We ran DFT-r2SCAN on a Ga atom (bonded to 4 O; 3.42 Å from the defect) (the lower in shift of 2 such) at interstitial H (charge +1; as a hydroxyl; nearest metals Ga at 2.3 Å, Zn at 2.6 Å, Zn at 2.7 Å, Ga at 2.9 Å and In at 3.1 Å) in low-density amorphous structure of InGaZnO₄ at 5.53 grams per cubic centimetre (remark: not checked against measurements; a learned potential made the glass; without the cell's charged background, about 0.2 eV higher per unit of positive charge; with the core hole its sign may differ) and found that its Ga 1s binding energy shift in the initial-state approximation, relative to the Ga mean in the pristine film is 0.22 eV and its initial-state gallium 1s core-electron binding energy minus that of the same atom without the defect is 0.07 eV. When a Ga atom (bonded to 4 O; 3.39 Å from the defect) at interstitial H (charge +1; as a hydroxyl; nearest metals Ga at 2.4 Å, Ga at 2.5 Å, Ga at 3.0 Å, Ga at 3.3 Å and Ga at 3.4 Å) in Ga₂O₃ with an amorphous structure is calculated with DFT-r2SCAN (remark: not checked against measurements; a learned potential made the glass; without the cell's charged background, about 0.2 eV higher per unit of positive charge; with the core hole its sign may differ), the Ga 1s binding energy shift in the initial-state approximation, relative to the Ga mean in the pristine film is 0.31 eV and the initial-state gallium 1s core-electron binding energy minus that of the same atom without the defect is 0.12 eV.